compound	system	method	remark	electronic energy ΔE of the second TS (transfer of 2 H) measured from the separated reactants [kJ/mol]	ΔE_el of the H-transfer transition state TS3 vs. separated reactants [kJ/mol]
aqueous-phase rupture of the Ti–N linkage in Ti(OH)₃-NH₂, a molecular model of surface-oxidised titanium nitride, by H₂O₂ whose O–O bond stays unbroken	3 further explicit waters, etchant at 1 mol/L, a path on which the metal first binds the new group	ωB97M-V/SMD//B3LYP-D4	this method missed its lab check; includes the metal's uptake of water; the metal may hold too few waters	-31.7	-72.7